| Crystal | Case | Method | Remark | Result |
|---|---|---|---|---|
| pristine β-Si3N4(0001) | Cl atom (bonded to H, and to Si of the surface) of intact adsorbed HCl, adsorbed at a surface density of 0.67 × 10¹⁴ per cm² | r²SCAN on r²SCAN+rVV10 geometries | the surface is metastable, as it has a lower form; at best metastable, as a reacted form is lower | Bader charge of Cl (ground state) -0.32 e; Bader charge of Cl (with the core hole, counting its charge) 0.19 e; adsorbate's gain of Bader electrons with the core hole (which overstates the charge transfer) 0.28 |
| a-HfO2 (6.7 OH/nm²) | Cl atom (in ClF, which has no bond to the surface; bonded to F) of reacted ClF3 (split into ClF (with no bond to the surface) and 2 × F (on Hf)), adsorbed at a surface density of 0.84 × 10¹⁴ per cm² | r²SCAN on r²SCAN+rVV10 geometries | one small patch, and a learned potential made the glass; other products may be lower | Bader charge of Cl (ground state) 0.36 e |